Computed values

Within r²SCAN, Ni3Hf2 (space group Cmcm) is found to have an enthalpy of formation of -0.44 eV per atom.
CsBa2Pu2O6F (space group Cmcm) was studied in r2SCAN+rVV10, where its bulk modulus K equals 94 GPa.